Calculated properties

| crystal | symmetry | method | result |
|---|---|---|---|
| LaAu3Al | P6_3/mmc | DFT-r2SCAN | first-neighbor distance r(Au–Al) 2.60 Å; first-neighbor distance r(La–Au) 3.26 Å |
| NaSrTaS4 | P2_1/m | r2SCAN+rVV10 | first-neighbor distance r(Ta–S) 2.25 Å; first-neighbor distance r(Na–S) 2.94 Å; first-neighbor distance r(Sr–S) 2.96 Å |
| C16H13N3O6S | P-1 | r2SCAN+rVV10 | first-neighbor distance r(H–N) 1.03 Å; first-neighbor distance r(C–H) 1.08 Å; first-neighbor distance r(C–O) 1.21 Å; first-neighbor distance r(O–N) 1.23 Å; closest C–C contact distance 1.38 Å; first-neighbor distance r(C–N) 1.39 Å |
| La2NiCu3Ge4 | P-4m2 | DFT-r2SCAN | first-neighbor distance r(Cu–Ge) 2.44 Å; first-neighbor distance r(Ni–Ge) 2.44 Å; first-neighbor distance r(La–Ni) 3.22 Å |
| Y4Ni2Ag | Cc | DFT-r2SCAN | first-neighbor distance r(Y–Ni) 2.70 Å; first-neighbor distance r(Ni–Ag) 2.71 Å |
| Fe2RhAl3 | P4/mmm | DFT-r2SCAN | first-neighbor distance r(Fe–Al) 2.55 Å; first-neighbor distance r(Rh–Al) 2.56 Å |
| Pd2AuSn | Fm-3m | DFT-r2SCAN | first-neighbor distance r(Pd–Au) 2.80 Å; first-neighbor distance r(Pd–Sn) 2.80 Å |
| La4Mg3Sn | R-3m | DFT-r2SCAN | first-neighbor distance r(La–Mg) 3.35 Å; first-neighbor distance r(La–Sn) 3.39 Å |
| Y3Rh4Zn | P4/mmm | DFT-r2SCAN | closest Rh–Rh contact distance 2.71 Å; first-neighbor distance r(Rh–Zn) 2.72 Å; first-neighbor distance r(Y–Rh) 2.90 Å |
| CsNp2S5 | Immm | r2SCAN+rVV10 | first-neighbor distance r(Np–S) 2.63 Å; first-neighbor distance r(Cs–S) 3.44 Å |
| ScHf4Se8 | R-3m | DFT-r2SCAN | first-neighbor distance r(Hf–Se) 2.66 Å; first-neighbor distance r(Sc–Se) 2.69 Å |
| YMgCo | Cmcm | DFT-r2SCAN | closest Co–Co contact distance 2.23 Å; first-neighbor distance r(Y–Co) 2.91 Å; first-neighbor distance r(Mg–Co) 2.99 Å |
| TaP4 | C2/c | DFT-r2SCAN | closest P–P contact distance 2.21 Å; first-neighbor distance r(Ta–P) 2.46 Å |
| PbBi2MgO6 | R3 | DFT-r2SCAN | first-neighbor distance r(Mg–O) 2.07 Å; first-neighbor distance r(Pb–O) 2.13 Å; first-neighbor distance r(Bi–O) 2.26 Å |
| Cs5Au4I | P4/mmm | DFT-r2SCAN | first-neighbor distance r(Cs–Au) 3.72 Å; first-neighbor distance r(Cs–I) 3.89 Å |
| FeGeMoO6 | P4_2nm | r2SCAN+U | first-neighbor distance r(Ge–O) 1.88 Å; first-neighbor distance r(Mo–O) 1.93 Å; first-neighbor distance r(Fe–O) 1.99 Å |